DFT results

Within r²SCAN on HSE06 geometries, a pair made of a lanthanum-on-hafnium substitution and a tungsten-on-hafnium substitution in monoclinic HfO₂ [P2₁/c, monoclinic] (charge +2, spin 1/2, about C1 symmetry, nucleus: Hf with 7 O at 2.01 to 2.56 Å, 2.56 Å from the atom with the most spin) is found to have a net spin on the atom (in its Voronoi cell) of -0.012 electrons.
A pair made of a titanium-on-silicon substitution and hydrogen at an interstitial site in 4H-SiC (4H polytype, charge 0, spin 1/2, on the quasi-cubic site of Si, about Cs symmetry, nucleus: Si with 4 C at 1.84 to 1.93 Å, 2.83 Å from the atom with the most spin) was studied in HSE06 hybrid DFT (remark: this charge is never the stable one), where its net spin on the atom (in its Voronoi cell) equals 0.015 electrons, its net s spin on the atom (in its PAW sphere) equals 0.005 electrons and its net d spin on the atom (in its PAW sphere) equals 0.006 electrons.